crystal  space group  case  method  remark  result
clean Si(001)-2x1  -  reaction AsH3(g) → AsH2* + H* (dissociative adsorption; AsH2 goes to the As atom and H to the Si atom) at the two atoms of one dimer (bare Si and bare As), periodic surface cell, 2.36 nm²  rev-vdW-DF2//r2SCAN+rVV10  not checked against measurements  overall reaction energy, from the separated reactants to the product -1.30 eV
a free-standing (-111) film of 6 cation layers cut from monoclinic (P21/c) HfO2  -  with 2 H2O taken up on each face, doped with 2 Gd for Hf and 1 O vacancy per 44 Å² cell, dopants in the outermost cation layer  r2SCAN+rVV10  not checked against measurements; sensitive to the arrangement of H  doping-induced change in the vacuum level difference (dopant-side surface minus opposite surface) -1.48 eV
amorphous InGaZnO4 with 6.9 OH per nm²  -  surface O atom (bonded to Ga and In, and to Al of the adsorbate; 1.2 Å below the adsorbate-free surface's top heavy atom) beside the adsorbed product of the step O-AlEt2* + H2O → O-AlEt(OH)* + C2H6 (earlier: AlEt3 monomer binds at O-H and loses Et as C2H6), coverage 0.86 per nm²  HSE06 ΔSCF on r2SCAN+rVV10 geometries  its lab check passed, but had no case like this; one small patch, and a learned potential made the glass; the surface is metastable, as it has a lower form; the product may have lower forms  O 1s BE (vs. E_vac of the adsorbate-free surface, one-point calibration to experiment) 535.38 eV; O 1s CLS relative to the substrate component 0.84 eV
non-crystalline Ga-Zn oxide of metal composition Ga:Zn = 5:1  -  Ga atom (bonded to 4 O; 3.44 Å from the defect) at interstitial H (charge -1; as a hydroxyl; nearest metals Ga at 2.4 Å, Ga at 2.5 Å, Ga at 2.6 Å, Ga at 3.1 Å and Ga at 3.2 Å)  LAK on r2SCAN geometries  such values missed their lab check; a learned potential made the glass; metals trap two of the electrons; includes a lasting rearrangement of the glass  gallium-71 quadrupolar coupling C_Q -10.5 MHz
Si(100)-p(2×2), bare, with buckled dimers  -  reaction Zr(NEtMe)4 → Zr(NEtMe)3* + NEtMe* (dissociative adsorption), slab area 1.18 nm² per cell  r2SCAN+rVV10  -  ΔE_ZPE for reactant adsorption before reaction 0.05 eV; zero-point-energy change from the separated reactants to the product 0.04 eV
ordered Hf0.5Zr0.5O2  Pc  Mg_Hf–H_i pair, spin magnetic moments of 1 and 0 μB in charge states +2 and +1, respectively, metastable in charge state +1  DFT (r2SCAN)  one charge would lose its carrier to a band; the host also self-traps holes; such energies were too low in their lab check  vertical photoionisation energy for hole release from charge state +2 1.02 eV
(0001) surface of β-Si3N4 covered with NH2 (6.0 nm⁻²) and NH (6.0 nm⁻²)  -  reaction N-H* + SnMe4 → N-SnMe3* + CH4 (first ligand exchange), slab area 1.50 nm² per cell  transition-state theory on HSE06-D3(BJ)//r2SCAN+rVV10 with a ωB97M-V cluster correction  r2SCAN+rVV10 missed its lab check on barriers  log10(k/s⁻¹) from the adsorbed state at 100 °C -14.3; log10(k/s⁻¹) from the adsorbed state at 200 °C -8.9; log10(k/s⁻¹) from the adsorbed state at 300 °C -5.4; log10(k/s⁻¹) from the adsorbed state at 400 °C -2.9
As2Se3 (arsenic(III) selenide)  C2/m  Co_i defect  DD-RSH-CAM  -  nearest-neighbour distance dNN of Co (neighbour: Se), charge +2 2.56 Å; nearest-neighbour distance dNN of Co (neighbour: Se), charge 0 2.48 Å
adsorbate-free Ru(0001)  -  band of the wag of NH2 bonded to two Ru (one mode per cell) at the reacting site before the step NH2* → NH* + H* (earlier: NH2 is adsorbed alone), supercell cross-section 1.0 nm²  rev-vdW-DF2  not checked against measurements  IR intensity per cell with the field normal to the surface 0.0 km/mol
Hf (hafnium metal)  P63/mmc  Ir diffusing interstitially  DFT (r2SCAN)  this method missed its lab check; a lower path may be missing  E_saddle,max − E_sub 1.88 eV
interstitial hydrogen in amorphous indium germanium oxide (In:Ge = 5:1)  -  realization no. 1 of the 155-atom cell, electron chemical potential at the CBM, atomic reference ½H2  HSE06 (relaxed in HSE06)  a learned potential made the glass; the activation energy is too high, to judge by measurements on In-Ga-Zn oxides  formation plus migration energy for long-range diffusion, from the lowest-energy site, charge state +1 -0.15 eV
Ag  No. 225  substitutional beryllium atom  DFT (PBEsol)  this method missed its lab check  change in defect formation energy at -1.5% volumetric strain under hydrostatic deformation -71 meV; change in defect formation energy at +1.5% volumetric strain under hydrostatic deformation 66 meV; ΔEf at -2% biaxial strain in the (111) plane -131 meV; ΔEf at +2% biaxial strain in the (111) plane 81 meV; change in defect formation energy at -1% strain under uniaxial stress along [100] -9 meV; change in defect formation energy at +1% strain under uniaxial stress along [100] 4 meV